amorphous InGaZnO4 (cooled at 3 K/ps), O atom (bonded to 2 Ga and 1 Zn; 3.17 Å from the defect) at interstitial H (charge -1; as H on metal; nearest metals Zn at 1.6 Å, Zn at 1.8 Å, Ga at 2.8 Å, Ga at 3.0 Å and In at 3.1 Å) by LAK on r2SCAN geometries (remark: such values missed their lab check; a learned potential made the glass; usually not the lowest form at this charge) -> ¹⁷O NMR quadrupolar coupling parameter C_Q -4.77 MHz